- antifluorite Mg2Si, on the lattice of Mg2Ge: HSE06 calculated electronic band gap 0.6 eV; vs expt.: unstrained Mg2Si (cubic, Fm-3m): band gap = 0.77 eV
- WCr3O12 (space group Pmm2), on the lattice of WRe3O12: r²SCAN calculated electronic band gap 0.0 eV
- Cs2HgO2 (space group I4/mmm, #139): PBEsol (remark: doubtful: it includes the strain energy of another functional's geometry) formation energy -1.1 eV atom⁻¹
- SeTe3W2 (space group P3m1, #156), -1.5% uniaxial strain along [1-100]: rev-vdW-DF2 a 3.439 angstrom, lattice parameter c 13.90 angstrom, D_calc 9.592 g/cm3, average nearest-neighbor distance 2.667 angstrom, d_min(Te–first shell) 2.717 angstrom, distance from tellurium to the furthest atom in its first coordination sphere 2.736 angstrom
- Fe3GaC (space group Pm-3m): PBEsol polycrystalline transverse sound velocity 3.643 km/s, Debye temperature from elastic constants 555.8 K
- Al4GaIn2P7 (space group Imm2, #44): LDA calculated electronic band gap 1.3 eV
- As3Ga2In (space group P6_3mc, #186): PBE bulk modulus K 55 GPa
- InGa3Al2N6 (space group P3m1), +2.4% biaxial strain in the (0001) plane: PET-MAD-S 1.6 (machine-learned potential) strain energy 15.75 meV/atom, avg. in-plane stress (+ = tension) 8.663 GPa
- SrPtSb (space group P-6m2), +1.5% biaxial strain in the (0001) plane: PBE mean atomic volume 28 A^3/atom
- Ag2Cu7NiPt2 (space group Pmmm, #47), -1.2% biaxial strain in the (001) plane: PBEsol mean atomic volume 13 A^3/atom
- wurtzite AlP (space group P63mc), +3.38% shear strain between [11-20] and [0001]: PBEsol static relative permittivity 11; vs expt.: unstrained AlP (F-43m): static permittivity = 9.8 (300 K)
- FeNiPdPt (space group Pmm2, #25), +3.6% biaxial strain in the (001) plane: PBE a 3.892 angstrom, lattice constant b 3.947 angstrom, lattice parameter c 10.94 angstrom, D_calc 12.34 g/cm3, average nearest-neighbor distance 2.633 angstrom, d_min(Ni–first shell) 2.562 angstrom
- Al4C4Hf (space group P-3m1, #164): SevenNet-l3i5 (machine-learned potential) mean atomic volume 12 A^3/atom
- LiCH3O3 (space group Pna21), -1% biaxial strain in the (001) plane: PBEsol+D3 (remark: doubtful) hole effective mass m_h* harmonically averaged over directions 4.978 m_0
- GeSi3 (space group R3m, #160): MACE-MPA-0 (machine-learned potential) mean atomic volume 21 A^3/atom
- AlTiZr2 (space group R-3m, #166), +1.6% uniaxial strain along [11-20]: PBE mean atomic volume 20 A^3/atom